First-principles data

SiGe₃O₈ in C2, monoclinic, -2% uniaxial strain parallel to [010]
functional: r2SCAN
CBM effective mass: 0.49 m_0